Simulation summary

With transition-state theory on PBEsol with r²SCAN+rVV10's prefactor, we obtain for an isolated Mg adatom at the A step of stepped Ir(111) (square microfacet) (remark: the same calculation in r2SCAN+rVV10 missed its lab check on barriers) a rate per path of descending the step by a hop (25 °C) of 2.1e+09 s⁻¹, a rate per path of descending the step by a hop (100 °C) of 8.8e+09 s⁻¹, a rate per path of descending the step by a hop (250 °C) of 4.6e+10 s⁻¹ and a rate per path of descending the step by a hop (400 °C) of 1.2e+11 s⁻¹. Calculations on a single In adatom at a B step (with a triangular microfacet) of Ag(111) with transition-state theory on PBEsol with r²SCAN+rVV10's prefactor (remark: the same calculation in r2SCAN+rVV10 missed its lab check on barriers) yield a rate per path of descending the step by a hop (25 °C) of 2.9e+06 s⁻¹, a rate per path of descending the step by a hop (100 °C) of 3.7e+07 s⁻¹, a rate per path of descending the step by a hop (250 °C) of 6.8e+08 s⁻¹ and a rate per path of descending the step by a hop (400 °C) of 3.4e+09 s⁻¹. With transition-state theory on r²SCAN+rVV10, we obtain for an isolated Al adatom at the A step of stepped Au(111) (square microfacet) (remark: this method missed its lab check on barriers; the adatom is metastable, as it's lower once it enters or rearranges the surface) a rate per path of descending the step by a hop (25 °C) of 2e+10 s⁻¹ and a rate per path of descending the step by a hop (100 °C) of 5.6e+10 s⁻¹. Calculations on a single Zr adatom at an A step (with a square microfacet) of Rh(111) with transition-state theory on RPBE with PBEsol's prefactor (remark: the same calculation in r2SCAN+rVV10 missed its lab check on barriers) yield a rate per path of descending the step by a hop (25 °C) of 0.13 s⁻¹, a rate per path of descending the step by a hop (100 °C) of 58 s⁻¹, a rate per path of descending the step by a hop (250 °C) of 60000 s⁻¹ and a rate per path of descending the step by a hop (400 °C) of 2.8e+06 s⁻¹.